DFT results

According to HSE06 on r2SCAN+rVV10 geometries, polar orthorhombic (Pca21) ZrO2 with In on 3.12% of the cation sites and Ta on 3.12% of the cation sites (stress-free, one quasi-random Zr30InTaO64 cell, lowest unconstrained path found for polarization reversal in 32 formula units) has a calculated band gap (at the transition state) of 5.52 eV. At the RPBE level, Ta at the Σ3 (112)[1-10] symmetric tilt grain boundary (coherent twin) in bcc Mo (1.37 solute atoms per nm²) (remark: the same calculation in r2SCAN missed its lab check; the solute's site lies off the boundary plane) shows a segregation energy from its most stable site in bulk Mo (negative if bound) (most stable site) of 0.03 eV. At the PBEsol level, the band of the symmetric N-H stretch of weakly hydrogen-bonded NH2 bonded to Si (one mode per cell) at the reacting site after the step N-H* + SiMe2(NMe2)2 → N-SiMe2(NMe2)* + HNMe2 on β-Si3N4(0001) with 6.0 NH2 and 6.0 NH per nm² (1.5 nm² cell) (remark: the product may have lower forms) shows a mean length of the stretching bonds of 1.025 Å. According to r2SCAN, a Ga atom (neighbours O at 1.83, 1.84, 1.89 and 1.94 Å; nearest metal Ga at 2.95 Å; 4.51 Å from the defect) at an O vacancy (charge +1; the missing O was bonded to 2 In and 1 Zn; nearest metals In at 1.9 Å, In at 2.2 Å, Zn at 2.5 Å, Ga at 3.4 Å and Ga at 3.6 Å) in InGaZnO$_{4}$ in the amorphous phase (remark: a learned potential made the glass; this form is never the stable one in HSE06) has a net s spin on the atom (in its PAW sphere) of 0.003 electrons, a net p spin on the atom (in its PAW sphere) of 0.005 electrons and a net d spin on the atom (in its PAW sphere) of 0.002 electrons. According to r2SCAN with semicore states, an O atom (bonded to 2 In and 2 Zn at 1.93 to 2.39 Å) in non-crystalline In-Zn oxide of metal composition In:Zn = 2:1 (no defects, quench #1) (remark: such values missed their lab check; a learned potential made the glass) has a quadrupole coupling C_Q of ¹⁷O of 1.17 MHz. At the r2SCAN+rVV10//rev-vdW-DF2 level, AlClI* → AlI* + Cl* on the Al-terminated θ-CuAl$_{2}$(001) surface (remark: the same calculation in rev-vdW-DF2 missed its lab check) shows an activation barrier from the adsorbed reactant of 0.49 eV. According to PBEsol (partly with r2SCAN force constants) + T-matrix and Boltzmann transport, a N$_{i}$ center in zinc blende GeSi (ordered model, q = -1, without phonon-carrier scattering) (remark: the same calculation in r2SCAN missed its lab check on dopants that give free carriers; from a small supercell, whose images affect the defect strongly; the real, disordered material conducts heat much less well) has a lattice thermal conductivity at 300 K (1e17 defects/cm³) of 108 W/(m K), a lattice thermal conductivity at 300 K (1e18 defects/cm³) of 103 W/(m K), a lattice thermal conductivity at 300 K (1e19 defects/cm³) of 78.3 W/(m K), a lattice thermal conductivity at 300 K (1e20 defects/cm³) of 39.2 W/(m K) and a lattice thermal conductivity at 300 K (1e21 defects/cm³) of 14.3 W/(m K). At the rev-vdW-DF2 level, the reaction Mo(Cp)* → Mo* + (Cp)* on Si-terminated tetragonal MoSi2(112) (remark: this method missed its lab check; a much lower path may exist) shows an activation barrier from the adsorbed reactant of 2.95 eV. At the PBEsol level, a freestanding 0.79-nm-thick (0001)-oriented thin film of hexagonal Co in P6$_{3}$/mmc (thickness of 4 atomic planes) (remark: not checked against measurements) shows an excess energy over the bulk crystal (0 K) of 0.408 eV/atom and an excess energy per nominal surface area (0 K) of 2.51 J/m². According to ωB97X-D3(BJ), the transition state of the gas-phase reaction HfI4 + Si(OH)3(Si(OH)3) → Hf(Si(OH)3)I3 + SiI(OH)3 (singlet path; second reactant: a molecular model of an oxygen vacancy, which is an Si-Si bond; surface modeled: silica) (remark: another of the model's groups binds in the highest saddle, which may lie too low) has a Si-I distance (forming bond) of 2.45 Å and a Si-I Mayer bond order (forming bond) of 0.97. At the r2SCAN on r2SCAN+rVV10 geometries level, a C atom (in a molecule with no bond to the surface; bonded to 3 H and C) of intact adsorbed SiMe3(OEt) on a-SiO$_{2}$ (4.1 OH/nm²) (surface coverage 0.69 nm⁻²) (remark: one small patch, and a learned potential made the glass; the surface is metastable, as it has a lower form) shows a Bader charge of C (ground state) of 0.05 e, a Bader charge of C (with the core hole, counting its charge) of -1.10 e and an adsorbate's gain of Bader electrons with the core hole (which overstates the charge transfer) of 0.05. According to r2SCAN, the O$_{i}$–Ge$_{Si}$ pair in diamond cubic Si in Fd$\bar{3}$m (charge 0, C1 but nearly Cs symmetry, atom: the defect's O, with 2 Si as neighbours) has a bond angle Si-O-Si of 166 degrees.